First-principles data

We ran r²SCAN+rVV10 on non-polar orthorhombic (Pbcn) HfO2 with Si on 6.25% of the cation sites (clamped to the polar phase's (111) plane at +1% biaxial strain, in its own lowest orientation, one quasi-random Hf30Si2O64 cell) (remark: not checked against measurements) and found that its short lattice constant of the pseudocubic cell is 4.945 Å, its length of the middle pseudocubic axis is 5.108 Å and its longest pseudocubic lattice parameter is 5.489 Å.
When tetragonal ZrO2 in P42/nmc with non-compensating O vacancies at 3.12% of the O sites (pseudomorphic to the polar phase's (001) plane biaxially strained by -2%, adopting its own minimum-energy orientation, Zr32O62 cell) is calculated with r2SCAN meta-GGA (remark: not checked against measurements), the short lattice constant of the pseudocubic cell is 4.972 Å, the length of the middle pseudocubic axis is 5.127 Å and the longest pseudocubic lattice parameter is 5.177 Å.
When tetragonal (P42/nmc) HfO2:Y with Y at a cation-site fraction of 6.25% and compensating V_O at an O-site fraction of 1.56% (in-plane lattice fixed to the polar phase's (001) plane at +2% biaxial strain, most stable orientation of this phase, one Hf30Y2O63 special quasirandom structure) is calculated with r²SCAN+rVV10 (remark: not checked against measurements; the tetragonal cell is distorted, and is tetragonal only on average), the short lattice constant of the pseudocubic cell is 5.071 Å, the length of the middle pseudocubic axis is 5.135 Å and the longest pseudocubic lattice parameter is 5.350 Å.
We ran DFT-LDA on Hf0.5Zr0.5O2 in the tetragonal P42/nmc phase with 37.5% tin substitution on the cation sublattice (fully relaxed Sn12Hf10Zr10O64 supercell, one special quasi-random structure) (remark: not checked against measurements) and found that its short lattice constant of the pseudocubic cell is 5.030 Å, its length of the middle pseudocubic axis is 5.031 Å and its longest pseudocubic lattice parameter is 5.224 Å.
When tetragonal (P42/nmc) ZrO2 with Ti on 6.25% of the cation sites (clamped to the polar phase's (111) plane at -3% biaxial strain, in its own lowest orientation, one quasi-random Zr30Ti2O64 cell) is calculated with r2SCAN meta-GGA (remark: not checked against measurements; the tetragonal cell is distorted, and is tetragonal only on average), the short lattice constant of the pseudocubic cell is 5.102 Å, the length of the middle pseudocubic axis is 5.112 Å and the longest pseudocubic lattice parameter is 5.336 Å.
When antipolar orthorhombic (Pbca) HfO2 with Al on 6.25% of the cation sites and compensating vacancies on 1.56% of the O sites, with the dopants filling adjacent cation planes in turn, normal to the polar phase's c axis (supercell of Hf30Al2O63, σ_ij = 0 for all components) is calculated with DFT-LDA (remark: not checked against measurements), the short lattice constant of the pseudocubic cell is 4.935 Å, the length of the middle pseudocubic axis is 4.988 Å and the longest pseudocubic lattice parameter is 5.148 Å.
When the P21/c monoclinic phase of ZrO2 with Lu dopants on 6.25% of cation sites and Ta co-dopants on 6.25% (fully relaxed Zr28Lu2Ta2O64 supercell, one special quasi-random structure) is calculated with DFT (PBEsol) (remark: not checked against measurements), the short lattice constant of the pseudocubic cell is 5.127 Å, the length of the middle pseudocubic axis is 5.210 Å and the longest pseudocubic lattice parameter is 5.294 Å.
When aluminum-doped HfO2, antipolar orthorhombic phase (Pbca), 12.5% of cation sites doped, 3.12% of oxygen sites vacant as compensation (fully relaxed Hf28Al4O62 supercell, one special quasi-random structure) is calculated with DFT-LDA (remark: not checked against measurements), the short lattice constant of the pseudocubic cell is 4.918 Å, the length of the middle pseudocubic axis is 4.972 Å and the longest pseudocubic lattice parameter is 5.119 Å.